Computed values

formula & functional & segregation energy per point defect [eV] & E$_{GB}$ [J/m²] & excess volume V$_{ex}$ [Å] \\
\hline
Cu Σ3(111) grain boundary (structure 2) with O at interstitial site 1 & PET-MAD (a learned potential) & -0.356 & -0.934 & 0.687 \\